First-principles data

tetragonal BaAgGa3 (I4mm, #107), neutral Ba monovacancy, 25-atom host supercell by DFT-LDA -> average DOS within approximately ±0.4 eV of the Fermi level 0.448 states/eV per atom
orthorhombic Rh2Ni (Pmmn, #59) by DFT (PBEsol) -> longitudinal sound velocity vl (polycrystalline) 6.132 km/s, polycrystalline shear wave velocity 3.320 km/s, elastic Debye temperature θD 474.1 K
tetragonal LaRhSn5 (P4/mmm, #123) by DFT (PBEsol) -> average DOS within approximately ±0.4 eV of the Fermi level 0.486 states/eV per atom
monoclinic SnPbSi4Ge6 (C2, #5) by r2SCAN meta-GGA -> polycrystalline shear wave velocity 3.147 km/s, elastic Debye temperature θD 360.0 K